First-principles data

Compound & System & Theory & Remark & ²⁵Mg principal hyperfine coupling constant of smallest magnitude [MHz] & Intermediate-magnitude principal value of the ²⁵Mg hyperfine tensor [MHz] & Largest-magnitude principal value of the ²⁵Mg hyperfine tensor [MHz] \\
\hline
rock-salt magnesium oxide & pair made of the magnesium vacancy and a fluorine-for-oxygen substitution, charge 0, spin 1/2, about C4v symmetry, nucleus: Mg with 6 O at 2.04 to 2.15 Å, 2.15 Å from the atom with the most spin, mean of 4 alike & HSE06 & HSE06, which gave the structure, may spread the hole too far; the isotropic part lacks core polarization & 1.65 & 2.33 & 2.38 \\